| Compound | Space group | Case | Theory | Remark | Result |
|---|---|---|---|---|---|
| Si | Fd-3m | Mo on Si's site at the 30° Shockley partial, Burgers vector 1/6⟨112⟩, line along ⟨110⟩, glide plane (111), core structure: glide set, with its core atoms paired along the line, one defect per 15.4 Å of line | HSE06 on r2SCAN geometries | the same calculation in r2SCAN missed its lab check | dislocation binding energy of the defect with charge 0, positive if attractive 0.47 eV; dislocation binding energy of the defect with charge -1, positive if attractive 0.85 eV |
| GaAs | F-43m | Be on Ga's site at the Ga core of the perfect 60° dislocation, Burgers vector 1/2⟨110⟩, line along ⟨110⟩, glide plane (111), core structure: glide set, with a 5/7 ring and a single period, one defect per 16.0 Å of line | HSE06 on r2SCAN geometries | the same calculation in r2SCAN missed its lab check in Si; includes the potential of a charged line, which depends on the cell | defect–dislocation interaction energy, attraction counted as positive, Fermi energy 0.17 eV above the valence band edge 0.30 eV; defect–dislocation interaction energy, attraction counted as positive, Fermi energy 1.08 eV above the valence band edge 0.30 eV |
| SiC | F-43m | Ga_Si at the C core of the 90° Shockley partial dislocation, Burgers vector 1/6⟨112⟩, line along ⟨110⟩, glide plane (111), core structure: glide set, with the double-period reconstruction, one defect per 12.3 Å of line | HSE06 on r2SCAN geometries | the same calculation in r2SCAN missed its lab check in Si | defect–dislocation interaction energy, attraction counted as positive, Fermi energy 0.55 eV above the valence band edge 0.69 eV; defect–dislocation interaction energy, attraction counted as positive, Fermi energy 2.23 eV above the valence band edge 0.53 eV |